At the HSE06 on r2SCAN+rVV10 geometries level, polar orthorhombic Pca2₁ Hf₀.₅Zr₀.₅O₂ with an O vacancy at the 180° domain wall on (010) (with the tetragonal pattern kept and the polar layers in register, cations ordered in planes that alternate along c, at +1% biaxial strain across the polar axis, charge 0, defect at (0.25, 0.75, 0.25) of the non-polar parent's cell, 3-fold O site, one defect per 53 Å² of wall, wall moving with oxygen staying in its cation tetrahedron) (remark: not checked against measurements) shows a barrier for the wall to step through the defect (easier direction) of 0.058 eV, a barrier for the wall to step through the defect (harder direction) of 0.082 eV, a highest overall climb for the wall to pass the defect (easier direction) of 0.300 eV, a highest overall climb for the wall to pass the defect (harder direction) of 0.302 eV and a barrier for the same area of wall without the defect of 0.206 eV.
At the PBEsol on r2SCAN+rVV10 geometries level, magnesium substituting for aluminum at the 180-degree domain wall on (112̄0) in wurtzite AlN ((11-20) armchair IDB, defect in the -1 charge state, 107 Å² of wall per defect, wall constrained to stay flat while moving) (remark: not checked against measurements; uncorrected for its images' field, which can attract the wall) shows a barrier for the wall to step through the defect (easier direction) of 1.777 eV, a barrier for the wall to step through the defect (harder direction) of 1.777 eV, a highest overall climb for the wall to pass the defect (easier direction) of 1.913 eV and a highest overall climb for the wall to pass the defect (harder direction) of 1.913 eV.
According to r2SCAN on r2SCAN+rVV10 geometries, S in place of O at the 180° domain wall on (21-30) in wurtzite ZnO (an IDB* with a kink every 2½ cells, whose step moves those kinks, charge 0, one defect per 89 Å² of wall) (remark: not checked against measurements) has a barrier for the wall to step through the defect (easier direction) of 0.389 eV, a barrier for the wall to step through the defect (harder direction) of 0.393 eV, a highest overall climb for the wall to pass the defect (easier direction) of 0.524 eV, a highest overall climb for the wall to pass the defect (harder direction) of 0.540 eV and a barrier for the same area of wall without the defect of 0.486 eV.
At the LDA on r2SCAN+rVV10 geometries level, Y in place of Al at the 180° domain wall on (21-30) in wurtzite AlN (an IDB* with a kink every 2½ cells, whose step moves those kinks, at +2% biaxial strain across the polar axis, charge 0, one defect per 82 Å² of wall) (remark: not checked against measurements) shows a barrier for the wall to step through the defect (easier direction) of 0.578 eV, a barrier for the wall to step through the defect (harder direction) of 0.600 eV, a highest overall climb for the wall to pass the defect (easier direction) of 0.943 eV, a highest overall climb for the wall to pass the defect (harder direction) of 1.009 eV and a barrier for the same area of wall without the defect of 0.779 eV.